DFT results

Q: What does DFT-PBE give for NbTi (Pm-3m)?
A: The electronic density of states near the Fermi level (within about 0.2 eV) is 2.041 states/eV per atom and the ⟨vF⟩ is 3.759 10⁵ m/s.

Q: What does SevenNet-0+D3(BJ) (machine-learned potential) give for SrPb₂Zr₂Nb₂O₁₂ (No. 166)?
A: The atomic volume is 14.5 Å^3/atom.